{"compound": "Hf3RhS6", "space_group": "R-3, rhombohedral", "method": "r²SCAN", "Rh 4d electron count per atom (filled states)": 8.1, "DOS-weighted average of E − EF over occupied Rh 4d states [eV]": -2.71, "Hf 5d electron count per atom (filled states)": 2.8, "S 3p electron count per atom (filled states)": 4.5, "DOS-weighted average of E − EF over occupied S 3p states [eV]": -4.47}
{"compound": "Sc2Rh5InGe2", "space_group": "P4/mbm", "method": "r²SCAN", "Sc 3d electron count per atom (filled states)": 1.7, "DOS-weighted average of E − EF over occupied Sc 3d states [eV]": -2.70, "Rh 4d electron count per atom (filled states)": 8.4, "DOS-weighted average of E − EF over occupied Rh 4d states [eV]": -2.89, "In 5s electron count per atom (filled states)": 1.1, "DOS-weighted average of E − EF over occupied In 5s states [eV]": -6.61}
{"compound": "AsLiTe2", "space_group": "Cc, monoclinic", "method": "r2SCAN+rVV10", "As 4s electron count per atom (filled states)": 1.8, "band center ε_4s − E_VBM of occupied As states [eV]": -10.88, "As 4p electron count per atom (filled states)": 3.1, "band center ε_4p − E_VBM of occupied As states [eV]": -3.75, "Te 5s electron count per atom (filled states)": 1.8, "band center ε_5s − E_VBM of occupied Te states [eV]": -10.63}
{"compound": "As4BaSr5", "space_group": "C2/m, monoclinic", "method": "r2SCAN+rVV10", "Ba 5p electron count per atom (filled states)": 6.0, "band center ε_5p − E_VBM of occupied Ba states [eV]": -14.01, "As 4s electron count per atom (filled states)": 1.8, "band center ε_4s − E_VBM of occupied As states [eV]": -9.95, "As 4p electron count per atom (filled states)": 4.9, "band center ε_4p − E_VBM of occupied As states [eV]": -1.94}